DFT results

crystal & symmetry & case & functional & remark & result \\
\hline
Pd5Mn2Sb & I4/mmm & - & PET-OMat-S (machine-learned potential) & not the ground state & elastic stiffness coefficient c$_{44}$ 54.50 GPa; ν (Hill average) 0.356; aggregate compressional wave velocity V$_P$ 4.190 km s⁻¹; S-wave velocity of the polycrystalline material 1.982 km s⁻¹; Θ$_D$ (elastic) 264.3 K \\
Cd$_4$RhLa$_2$Ge$_2$ & I4/mmm, #139 & - & MACE-MPA-0 (machine-learned potential) & - & elastic stiffness coefficient c$_{44}$ 27.38 GPa; ν (Hill average) 0.276; aggregate compressional wave velocity V$_P$ 3.481 km s⁻¹; S-wave velocity of the polycrystalline material 1.935 km s⁻¹; Θ$_D$ (elastic) 220.5 K \\
PtCo$_6$Rh & P$\bar{6}$m2, #187 & - & GGA-PBEsol & - & elastic stiffness coefficient c$_{44}$ 105.6 GPa; ν (Hill average) 0.309; aggregate compressional wave velocity V$_P$ 5.744 km s⁻¹; S-wave velocity of the polycrystalline material 3.022 km s⁻¹; Θ$_D$ (elastic) 445.4 K \\
RuSrBa$_2$Se$_6$ & I4/m, #87 & - & MACE-MPA-0 (machine-learned potential) & - & elastic stiffness coefficient c$_{44}$ 16.23 GPa; ν (Hill average) 0.387 \\
Ga$_4$NPAs$_2$ & P$\bar{4}$m2, #115 & - & GGA-PBEsol & - & elastic stiffness coefficient c$_{44}$ 61.60 GPa; ν (Hill average) 0.264; Vickers hardness (empirical model) 7.461 GPa; aggregate compressional wave velocity V$_P$ 5.425 km s⁻¹; S-wave velocity of the polycrystalline material 3.071 km s⁻¹; Θ$_D$ (elastic) 382.6 K \\
AlNbN & P4/nmm, #129 & - & BEEF-vdW & doubtful: the cell is unstable against strain in DFT & elastic stiffness coefficient c$_{44}$ 120.2 GPa; ν (Hill average) 0.263; aggregate compressional wave velocity V$_P$ 7.039 km s⁻¹; S-wave velocity of the polycrystalline material 3.990 km s⁻¹; Θ$_D$ (elastic) 570.1 K \\
Sc$_2$MgSiSe$_6$ & R$\bar{3}$, #148 & - & SevenNet-l3i5 (machine-learned potential) & - & elastic stiffness coefficient c$_{44}$ 30.05 GPa; ν (Hill average) 0.278; aggregate compressional wave velocity V$_P$ 4.425 km s⁻¹; S-wave velocity of the polycrystalline material 2.456 km s⁻¹; Θ$_D$ (elastic) 286.4 K \\
Pb$_7$STe$_6$ & R$\bar{3}$m, #166 & - & PET-OMAD-S (machine-learned potential) & - & elastic stiffness coefficient c$_{44}$ 41.23 GPa; ν (Hill average) 0.294; aggregate compressional wave velocity V$_P$ 2.918 km s⁻¹; S-wave velocity of the polycrystalline material 1.577 km s⁻¹; Θ$_D$ (elastic) 164.7 K \\
GaNiPdMn & I$\bar{4}$m2, #119 & - & PET-OMat-S (machine-learned potential) & - & elastic stiffness coefficient c$_{44}$ 78.46 GPa; ν (Hill average) 0.336; aggregate compressional wave velocity V$_P$ 4.757 km s⁻¹; S-wave velocity of the polycrystalline material 2.363 km s⁻¹; Θ$_D$ (elastic) 332.0 K \\
HfBaAs$_2$O$_8$ & P$\bar{3}$m1, #164 & - & MACE-MPA-0+D3(BJ) (machine-learned potential) & - & elastic stiffness coefficient c$_{44}$ 38.41 GPa; ν (Hill average) 0.267; aggregate compressional wave velocity V$_P$ 4.754 km s⁻¹; S-wave velocity of the polycrystalline material 2.681 km s⁻¹; Θ$_D$ (elastic) 348.8 K \\
SrSi$_4$O$_9$ & P$\bar{6}$c2, #188 & - & rigid-ion Morse (force field) & - & elastic stiffness coefficient c$_{44}$ 4.63 GPa; ν (Hill average) 0.396; aggregate compressional wave velocity V$_P$ 6.961 km s⁻¹; S-wave velocity of the polycrystalline material 2.888 km s⁻¹; Θ$_D$ (elastic) 417.5 K \\
Ca2Mg5Si3 & P4mm & - & PET-MAD-S 1.6 (machine-learned potential) & - & elastic stiffness coefficient c$_{44}$ 33.01 GPa; ν (Hill average) 0.216; aggregate compressional wave velocity V$_P$ 6.644 km s⁻¹; S-wave velocity of the polycrystalline material 4.000 km s⁻¹; Θ$_D$ (elastic) 465.4 K \\
Fe$_8$V$_3$Mg & R3m, #160 & - & MACE-MPA-0 (machine-learned potential) & - & elastic stiffness coefficient c$_{44}$ 66.08 GPa; ν (Hill average) 0.290; aggregate compressional wave velocity V$_P$ 5.972 km s⁻¹; S-wave velocity of the polycrystalline material 3.246 km s⁻¹; Θ$_D$ (elastic) 464.8 K \\
VFe5Al4 & P4/mmm & - & GGA-PBEsol & - & elastic stiffness coefficient c$_{44}$ 139.9 GPa; ν (Hill average) 0.252; aggregate compressional wave velocity V$_P$ 7.602 km s⁻¹; S-wave velocity of the polycrystalline material 4.377 km s⁻¹; Θ$_D$ (elastic) 642.6 K \\
Ni4Au5 & I4/mmm & - & EAM (force field) & - & elastic stiffness coefficient c$_{44}$ 58.52 GPa; ν (Hill average) 0.391; aggregate compressional wave velocity V$_P$ 3.503 km s⁻¹; S-wave velocity of the polycrystalline material 1.485 km s⁻¹; Θ$_D$ (elastic) 205.0 K \\
Cs$_3$PoF & Pm$\bar{3}$m, #221 & - & GGA-PBEsol & - & elastic stiffness coefficient c$_{44}$ 8.99 GPa; ν (Hill average) 0.256; aggregate compressional wave velocity V$_P$ 2.420 km s⁻¹; S-wave velocity of the polycrystalline material 1.387 km s⁻¹; Θ$_D$ (elastic) 134.9 K \\
IrAgZnGa & F-43m & on the lattice of IrRhZnGa & GGA-PBEsol & - & elastic stiffness coefficient c$_{44}$ 116.1 GPa; ν (Hill average) 0.413 \\
SnCoF$_6$ & R$\bar{3}$, #148 & - & GGA-PBEsol & - & elastic stiffness coefficient c$_{44}$ 42.09 GPa; highest spin moment of any atom 2.684 μB; ν (Hill average) 0.112; aggregate compressional wave velocity V$_P$ 3.583 km s⁻¹; S-wave velocity of the polycrystalline material 2.369 km s⁻¹; Θ$_D$ (elastic) 324.9 K \\
In$_3$Al$_3$Sb$_4$As$_2$ & P3m1, #156 & - & PET-OMat-S (machine-learned potential) & - & elastic stiffness coefficient c$_{44}$ 21.30 GPa; ν (Hill average) 0.279; Vickers hardness (empirical model) 3.537 GPa; aggregate compressional wave velocity V$_P$ 4.011 km s⁻¹; S-wave velocity of the polycrystalline material 2.221 km s⁻¹; Θ$_D$ (elastic) 234.6 K \\
HgPtVLi & F$\bar{4}$3m, #216 & - & optB88-vdW & - & elastic stiffness coefficient c$_{44}$ 49.06 GPa; ν (Hill average) 0.410; aggregate compressional wave velocity V$_P$ 3.702 km s⁻¹; S-wave velocity of the polycrystalline material 1.448 km s⁻¹; Θ$_D$ (elastic) 195.2 K \\
Nb5Mn4Ru & P4/mmm & - & SevenNet-0 (machine-learned potential) & - & elastic stiffness coefficient c$_{44}$ 25.36 GPa; ν (Hill average) 0.419; aggregate compressional wave velocity V$_P$ 5.570 km s⁻¹; S-wave velocity of the polycrystalline material 2.075 km s⁻¹; Θ$_D$ (elastic) 285.9 K \\
Al$_4$FeY$_2$Ge$_2$ & I4/mmm, #139 & - & SevenNet-0 (machine-learned potential) & - & elastic stiffness coefficient c$_{44}$ 24.13 GPa; ν (Hill average) 0.344; aggregate compressional wave velocity V$_P$ 5.163 km s⁻¹; S-wave velocity of the polycrystalline material 2.517 km s⁻¹; Θ$_D$ (elastic) 316.5 K \\
ZnMg$_4$Se$_5$ & R3m, #160 & - & PET-OMAD-S (machine-learned potential) & - & elastic stiffness coefficient c$_{44}$ 11.08 GPa; ν (Hill average) 0.368; aggregate compressional wave velocity V$_P$ 4.303 km s⁻¹; S-wave velocity of the polycrystalline material 1.967 km s⁻¹; Θ$_D$ (elastic) 224.6 K \\
SnY$_2$ZnN$_4$ & I$\bar{4}$2m, #121 & - & SevenNet-0 (machine-learned potential) & - & elastic stiffness coefficient c$_{44}$ 46.20 GPa; ν (Hill average) 0.358; aggregate compressional wave velocity V$_P$ 5.431 km s⁻¹; S-wave velocity of the polycrystalline material 2.556 km s⁻¹; Θ$_D$ (elastic) 337.2 K \\
Cu$_3$Ag$_2$ & I4/mmm, #139 & - & PET-MAD-S 1.6 (machine-learned potential) & - & elastic stiffness coefficient c$_{44}$ 69.83 GPa; ν (Hill average) 0.327; aggregate compressional wave velocity V$_P$ 4.229 km s⁻¹; S-wave velocity of the polycrystalline material 2.143 km s⁻¹; Θ$_D$ (elastic) 297.9 K \\
LaCdPb & P63mc & - & PET-MAD-S 1.6 (machine-learned potential) & - & elastic stiffness coefficient c$_{44}$ 34.05 GPa; ν (Hill average) 0.293; aggregate compressional wave velocity V$_P$ 3.180 km s⁻¹; S-wave velocity of the polycrystalline material 1.720 km s⁻¹; Θ$_D$ (elastic) 187.2 K \\
Al$_5$Ga$_2$P$_7$ & R3m, #160 & - & SevenNet-l3i5+D3(BJ) (machine-learned potential) & - & elastic stiffness coefficient c$_{44}$ 36.19 GPa; ν (Hill average) 0.302; Vickers hardness (empirical model) 6.257 GPa; aggregate compressional wave velocity V$_P$ 7.105 km s⁻¹; S-wave velocity of the polycrystalline material 3.787 km s⁻¹; Θ$_D$ (elastic) 462.8 K \\
Al$_2$Mo$_5$C$_2$N & R$\bar{3}$m, #166 & - & PET-OMat-S (machine-learned potential) & - & elastic stiffness coefficient c$_{44}$ 108.7 GPa; ν (Hill average) 0.334; aggregate compressional wave velocity V$_P$ 6.523 km s⁻¹; S-wave velocity of the polycrystalline material 3.255 km s⁻¹; Θ$_D$ (elastic) 467.1 K \\
Pb$_4$CdS$_5$ & I4/mmm, #139 & - & MACE-MPA-0 (machine-learned potential) & - & elastic stiffness coefficient c$_{44}$ 10.61 GPa; ν (Hill average) 0.282; aggregate compressional wave velocity V$_P$ 3.106 km s⁻¹; S-wave velocity of the polycrystalline material 1.711 km s⁻¹; Θ$_D$ (elastic) 191.0 K \\
Hf$_3$ScC$_2$O$_2$ & P3m1, #156 & - & MACE-MPA-0 (machine-learned potential) & - & elastic stiffness coefficient c$_{44}$ 21.13 GPa; ν (Hill average) 0.343 \\
Co4Ag3In3Sn2 & R3m & - & PET-OMat-S (machine-learned potential) & not the ground state & elastic stiffness coefficient c$_{44}$ 26.58 GPa; ν (Hill average) 0.354; aggregate compressional wave velocity V$_P$ 3.794 km s⁻¹; S-wave velocity of the polycrystalline material 1.804 km s⁻¹; Θ$_D$ (elastic) 225.7 K \\
NiMnSe$_2$O$_8$ & P$\bar{3}$m1, #164 & - & r²SCAN & not the ground state & elastic stiffness coefficient c$_{44}$ 17.61 GPa; highest spin moment of any atom 4.526 μB; ν (Hill average) 0.355; aggregate compressional wave velocity V$_P$ 5.645 km s⁻¹; S-wave velocity of the polycrystalline material 2.673 km s⁻¹; Θ$_D$ (elastic) 383.4 K \\